Computed values

Ag7Pb (Fm-3m); DFT (PBEsol); formation energy 0.06 eV per atom
α-CO, at p = 2 GPa; HSE06+D3; volume 17.0 Å³ per atom
Ba4PbSeI2 (P2/m), -4.5% biaxial strain parallel to (001), zero out-of-plane strain; DFT (PBEsol); reflectance at 589 nm 22.77 %; refractive index at 589 nm 2.249; extinction coefficient at 589 nm 1.045; refractive index at 193 nm 1.676; extinction coefficient at 193 nm 1.569
Al2Ti2O7 (C2/c), +0.75% uniaxial strain along [001]; DFT (PBEsol); energy relative to the unstrained cell 0.244 meV/atom; uniaxial stress, positive in tension 1.016 GPa
GaIn4P2As3 (R3m); DFT (r2SCAN); mean electron effective mass 0.03 electron masses
Cu2GeTe3 (Immm); SOGGA; formation energy -0.01 eV per atom [lab value: Cu2GeTe3 (phase not stated): formation enthalpy = -92 kJ/mol (298 K, EMF)]
Ba2TiRuO6 (I4/mmm); DFT (PBEsol); volume 12.5 Å³ per atom
YbGa2P2 (P-3m1); WC; density of states within about 0.2 eV of the Fermi level 0.366 states/eV per atom
Ti5Al3 (I4/mcm); PBEsol+DMFT; theoretical band gap 0.00 eV
Ti5Co4Al (P4/mmm), -2% biaxial strain in the (110) plane; PBEsol+SOC; theoretical band gap 0.00 eV
NbWAl2Rh2 (Imm2); DFT (PBEsol); elastic Debye temperature 430.6 K
Cd2Al2Se3Te2 (P-3m1); MGGAC; hole mass (harmonic mean over directions) 0.773 m_e
La2Pd4Al3Si (P-4m2); hybrid DFT (HSE06); theoretical band gap 0.00 eV
Zr5CrN6 (C2/m); optB86b-vdW (remark: not the ground state); theoretical band gap 0.00 eV
Ta2MnPt9 (P4/mmm); DFT (PBEsol); elastic constant C13 206.6 GPa; elastic constant C33 377.6 GPa; elastic constant C44 143.4 GPa; largest spin moment on one atom 4.135 μB; Poisson's ratio (Hill average) 0.306; longitudinal speed of sound in a polycrystal 4.640 km/s
Al3Ga3S6TeSe2 (Cm), +1% biaxial strain in the (001) plane; hybrid DFT (HSE06); lattice constant a 13.05 Å; lattice constant b 11.26 Å; lattice constant c 5.425 Å; density 3.526 g/cm³; mean distance to the nearest neighbour 2.325 Å; shortest distance from Te to its first shell of neighbours 2.517 Å
Ag2ZnGa2S5 (Cm), under biaxial strain of -1% in the (001) plane; hybrid DFT (HSE06); theoretical band gap 1.72 eV
CoNiInSb (Pmma), under biaxial strain of -3% in the (100) plane; DFT (PBEsol); density of states within about 0.2 eV of the Fermi level 0.773 states/eV per atom; largest spin moment on one atom 0.000 μB; energy relative to the unstrained cell 8.094 meV/atom; mean in-plane stress, positive in tension -2.592 GPa
TaRu3 (I4/mmm); hybrid DFT (HSE06); theoretical band gap 0.00 eV
Na2MnTeO6 (R3), spins alternating (10-11) planes; DFT (PBEsol); volume 12.0 Å³ per atom
Ni5Cu2 (Immm); PET-OMat-S (machine-learned potential); shear modulus (Hill average) 77.91 GPa; Young's modulus (Hill average) 205.5 GPa; Poisson's ratio (Hill average) 0.319; longitudinal speed of sound in a polycrystal 5.686 km/s; transverse speed of sound in a polycrystal 2.932 km/s; elastic Debye temperature 439.4 K
Sc3Au4 (I4/mmm); HSE03; density of states within about 0.2 eV of the Fermi level 0.619 states/eV per atom
As2STe2 (R-3m); rev-vdW-DF2; formation energy -0.10 eV per atom
Hf2MnIr2NiAl2 (P-4m2); DFT-LDA (remark: doubtful: it includes the strain energy of another functional's geometry); formation energy -0.75 eV per atom
chalcopyrite AgAlSe2, +1% biaxial strain parallel to (001), zero out-of-plane strain; SevenNet-l3i5 (machine-learned potential); energy relative to the unstrained cell 1.687 meV/atom; mean in-plane stress, positive in tension 1.043 GPa
Hg3CdS4 (Amm2), lattice parameters set to Hg3ZnS4 values; DFT (r2SCAN); theoretical band gap 0.23 eV
Ti2V2C3 (R3m), +2% biaxial strain in the (0001) plane, other dimensions held; DFT (r2SCAN); density of states within about 0.2 eV of the Fermi level 0.446 states/eV per atom; energy relative to the unstrained cell 13.10 meV/atom; mean in-plane stress, positive in tension 9.776 GPa
Mg2SnSiAs4 (I-4); DD-RSH-CAM; onset of strong absorption (10 per μm) 2.387 eV; reflectance at 589 nm 32.98 %; refractive index at 589 nm 3.691; extinction coefficient at 589 nm 0.154; refractive index at 193 nm 1.650; extinction coefficient at 193 nm 2.406
Cd2SeTe (P4/nmm), +1.5% uniaxial strain along [100]; DFT-LDA; density of states within about 0.2 eV of the Fermi level 0.413 states/eV per atom
Cd7In3O2 (Cmmm); DFT (PBEsol); formation energy -0.18 eV per atom
SnVMoS6 (P3m1), at p = 1 GPa; rev-vdW-DF2; net magnetic moment 0.11 μB per atom
CuMoO4 (Cmcm), [100] axis strained uniaxially by +2.4%; HLE16; largest spin moment on one atom 0.493 μB